zirconium silicide (Zr₅Si₃) [I4/mcm] by r2SCAN meta-GGA → magnetic moment per atom 0.00 μB per atom
barium mercury oxide (BaHgO₂) [R3̄m] by r2SCAN meta-GGA → magnetic moment per atom 0.00 μB per atom
ψ-Au₃In₂ by vdW-DF-cx → magnetic moment per atom 0.00 μB per atom
titanium tin oxide (Ti₂SnO₆) [P3̄1m] by B3LYP → magnetic moment per atom 0.00 μB per atom
TeSe₄I [C2/m] by vdW-DF-cx → magnetic moment per atom 0.00 μB per atom
chalcopyrite CdGeP2 [I-42d] by HSE06+D3 → magnetic moment per atom 0.00 μB per atom
zirconium indium germanide (Zr₄InGe₇) [I4̄m2] by r2SCAN meta-GGA → magnetic moment per atom 0.00 μB per atom
Y5CuS4 [C2/m] by HSE06 hybrid DFT → magnetic moment per atom 0.00 μB per atom